Calculated properties

WC gives HfNi2Si2 (I4/mmm) a computed band gap of 0.00 eV. PBE+D3(BJ) predicts that a nanosheet of Ga2SeS (P3m1) (2-layer) has a computed band gap of 1.71 eV. WC gives K3NaTe2O6 (P-3) a computed band gap of 3.53 eV. DFT-r2SCAN predicts that the (010) surface of HfTiS4 (Pc) (18.6 Å thick layer) has a computed band gap of 0.88 eV.